1. Hf2PtNiSi4 [Pm]: PET-OMat-S (machine-learned potential) volume 15.0 Å³/atom